Calculated properties

Crystal & Space group & System & Method & Remark & Result \\
\hline
rhombohedral HfNi$_3$ & R$\bar{3}$m, #166 & electron transport & r2SCAN+SOC & The undoped crystal's own electrons and holes change the coefficient by 10 μV/K or more up to 10²¹ per cm³ at 300 K, up to 10²¹ at 600 K and up to 10²¹ at 900 K, and the second set's often at heavier doping and lower temperature too. Those values hang on the overlap, and on giving electrons and holes the same relaxation time. HSE06 gives these bands no gap & S at carrier concentration 1e+18 cm⁻³ and T = 900 K -5 μV K⁻¹; S at carrier concentration 1e+19 cm⁻³ and T = 900 K -5 μV K⁻¹; S at carrier concentration 1e+20 cm⁻³ and T = 900 K -6 μV K⁻¹; S at carrier concentration 1e+21 cm⁻³ and T = 900 K -13 μV K⁻¹ \\
rhombohedral NdZnPO & R$\bar{3}$m, #166 & electron transport & r2SCAN+SOC & - & S at carrier concentration 1e+18 cm⁻³ and T = 900 K -730 μV K⁻¹; S at carrier concentration 1e+19 cm⁻³ and T = 900 K -533 μV K⁻¹; S at carrier concentration 1e+20 cm⁻³ and T = 900 K -335 μV K⁻¹; S at carrier concentration 1e+21 cm⁻³ and T = 900 K -144 μV K⁻¹ \\
skutterudite IrP$_3$ & - & p-type carriers & r2SCAN+SOC & The undoped crystal's own electrons and holes change the coefficient by 10 μV/K or more up to 10¹⁸ per cm³ at 600 K and up to 10¹⁹ at 900 K, and the second set's often at heavier doping and lower temperature too. Those values hang on the gap, and on giving electrons and holes the same relaxation time. r2SCAN usually makes a gap too narrow. HSE06 gives these bands a gap of 0.78 eV & S at carrier concentration 1e+18 cm⁻³ and T = 900 K 136 μV K⁻¹; S at carrier concentration 1e+19 cm⁻³ and T = 900 K 161 μV K⁻¹; S at carrier concentration 1e+20 cm⁻³ and T = 900 K 80 μV K⁻¹ \\
rhombohedral YAg$_3$S$_3$ & R$\bar{3}$, #148 & p-type carriers & HSE06+SOC & - & S at carrier concentration 1e+18 cm⁻³ and T = 900 K 733 μV K⁻¹; S at carrier concentration 1e+19 cm⁻³ and T = 900 K 535 μV K⁻¹; S at carrier concentration 1e+20 cm⁻³ and T = 900 K 338 μV K⁻¹; S at carrier concentration 1e+21 cm⁻³ and T = 900 K 150 μV K⁻¹ \\
rhombohedral Ba$_2$PrSbO$_6$ & R$\bar{3}$, #148 & p-type carriers & HSE06 & - & S at carrier concentration 1e+18 cm⁻³ and T = 900 K 880 μV K⁻¹; S at carrier concentration 1e+19 cm⁻³ and T = 900 K 682 μV K⁻¹; S at carrier concentration 1e+20 cm⁻³ and T = 900 K 483 μV K⁻¹; S at carrier concentration 1e+21 cm⁻³ and T = 900 K 286 μV K⁻¹ \\
rhombohedral SrCu$_4$As$_2$ & R$\bar{3}$m, #166 & electron transport & r2SCAN+SOC & The undoped crystal's own electrons and holes change the coefficient by 10 μV/K or more up to 10²¹ per cm³ at 300 K, up to 10²¹ at 600 K and up to 10²¹ at 900 K, and the second set's often at heavier doping and lower temperature too. Those values hang on the overlap, and on giving electrons and holes the same relaxation time. r2SCAN can close a real gap. HSE06 gives these bands no gap & S at carrier concentration 1e+18 cm⁻³ and T = 900 K -19 μV K⁻¹; S at carrier concentration 1e+19 cm⁻³ and T = 900 K -19 μV K⁻¹; S at carrier concentration 1e+20 cm⁻³ and T = 900 K -20 μV K⁻¹; S at carrier concentration 1e+21 cm⁻³ and T = 900 K -20 μV K⁻¹ \\
orthorhombic Li$_2$CdGeO$_4$ & Pmn2$_1$, #31 & p-type carriers & HSE06+SOC & - & S at carrier concentration 1e+18 cm⁻³ and T = 900 K 857 μV K⁻¹; S at carrier concentration 1e+19 cm⁻³ and T = 900 K 659 μV K⁻¹; S at carrier concentration 1e+20 cm⁻³ and T = 900 K 461 μV K⁻¹; S at carrier concentration 1e+21 cm⁻³ and T = 900 K 263 μV K⁻¹ \\
monoclinic ZrTe$_3$ & P2$_1$/m, #11 & p-type carriers & r2SCAN+SOC & The undoped crystal's own electrons and holes change the coefficient by 10 μV/K or more up to 10²¹ per cm³ at 300 K, up to 10²¹ at 600 K and up to 10²¹ at 900 K, and the second set's often at heavier doping and lower temperature too. Those values, of which some even have their sign reversed, hang on the overlap, and on giving electrons and holes the same relaxation time. r2SCAN can close a real gap. HSE06 gives these bands no gap & S at carrier concentration 1e+18 cm⁻³ and T = 900 K -46 μV K⁻¹; S at carrier concentration 1e+19 cm⁻³ and T = 900 K -46 μV K⁻¹; S at carrier concentration 1e+20 cm⁻³ and T = 900 K -48 μV K⁻¹; S at carrier concentration 1e+21 cm⁻³ and T = 900 K -60 μV K⁻¹ \\
monoclinic BaP$_3$ & P2$_1$/c, #14 & electron transport & r2SCAN+SOC & - & S at carrier concentration 1e+18 cm⁻³ and T = 900 K -768 μV K⁻¹; S at carrier concentration 1e+19 cm⁻³ and T = 900 K -570 μV K⁻¹; S at carrier concentration 1e+20 cm⁻³ and T = 900 K -372 μV K⁻¹; S at carrier concentration 1e+21 cm⁻³ and T = 900 K -177 μV K⁻¹ \\
beta-SeO$_2$ & - & p-type carriers & r2SCAN+SOC & - & S at carrier concentration 1e+18 cm⁻³ and T = 900 K 799 μV K⁻¹; S at carrier concentration 1e+19 cm⁻³ and T = 900 K 601 μV K⁻¹; S at carrier concentration 1e+20 cm⁻³ and T = 900 K 404 μV K⁻¹; S at carrier concentration 1e+21 cm⁻³ and T = 900 K 217 μV K⁻¹ \\
Y2(CN2)3 & C2/m & electrons & HSE06+SOC & - & S at carrier concentration 1e+18 cm⁻³ and T = 900 K -684 μV K⁻¹; S at carrier concentration 1e+19 cm⁻³ and T = 900 K -486 μV K⁻¹; S at carrier concentration 1e+20 cm⁻³ and T = 900 K -287 μV K⁻¹; S at carrier concentration 1e+21 cm⁻³ and T = 900 K -94 μV K⁻¹ \\
FeSi-type PdGa & - & p-type carriers & r2SCAN+SOC & The undoped crystal's own electrons and holes change the coefficient by 10 μV/K or more up to 10²¹ per cm³ at 300 K, up to 10²¹ at 600 K and up to 10²¹ at 900 K, and the second set's often at heavier doping and lower temperature too. Those values hang on the overlap, and on giving electrons and holes the same relaxation time. HSE06 gives these bands no gap & S at carrier concentration 1e+18 cm⁻³ and T = 900 K 20 μV K⁻¹; S at carrier concentration 1e+19 cm⁻³ and T = 900 K 20 μV K⁻¹; S at carrier concentration 1e+20 cm⁻³ and T = 900 K 20 μV K⁻¹; S at carrier concentration 1e+21 cm⁻³ and T = 900 K 21 μV K⁻¹ \\
tetragonal Rb$_3$TiF$_7$ & P4/mbm, #127 & electron transport & r2SCAN+SOC & The electrons are so heavy that they may hop rather than move in bands, which the calculation assumes & S at carrier concentration 1e+18 cm⁻³ and T = 900 K -892 μV K⁻¹; S at carrier concentration 1e+19 cm⁻³ and T = 900 K -693 μV K⁻¹; S at carrier concentration 1e+20 cm⁻³ and T = 900 K -495 μV K⁻¹; S at carrier concentration 1e+21 cm⁻³ and T = 900 K -294 μV K⁻¹ \\
sulvanite Cu$_3$NbS$_4$ & - & electron transport & r2SCAN+SOC & - & S at carrier concentration 1e+18 cm⁻³ and T = 900 K -754 μV K⁻¹; S at carrier concentration 1e+19 cm⁻³ and T = 900 K -556 μV K⁻¹; S at carrier concentration 1e+20 cm⁻³ and T = 900 K -359 μV K⁻¹; S at carrier concentration 1e+21 cm⁻³ and T = 900 K -168 μV K⁻¹ \\
chalcopyrite AgAlSe$_2$ & - & electron transport & HSE06+SOC & - & S at carrier concentration 1e+18 cm⁻³ and T = 900 K -412 μV K⁻¹; S at carrier concentration 1e+19 cm⁻³ and T = 900 K -221 μV K⁻¹; S at carrier concentration 1e+20 cm⁻³ and T = 900 K -78 μV K⁻¹ \\
monoclinic double perovskite Sr$_2$CaMoO$_6$ & - & p-type carriers & HSE06+SOC & The holes are so heavy that they may hop rather than move in bands, which the calculation assumes & S at carrier concentration 1e+18 cm⁻³ and T = 900 K 906 μV K⁻¹; S at carrier concentration 1e+19 cm⁻³ and T = 900 K 708 μV K⁻¹; S at carrier concentration 1e+20 cm⁻³ and T = 900 K 510 μV K⁻¹; S at carrier concentration 1e+21 cm⁻³ and T = 900 K 312 μV K⁻¹ \\